First-principles data

At the r2SCAN+rVV10 level, C10H13N3O [P-1, triclinic] shows an energy above the convex hull of 176 meV atom⁻¹, a cohesive energy E_c of 4.75 eV/atom and a ρ of 1.38 g/cm^3.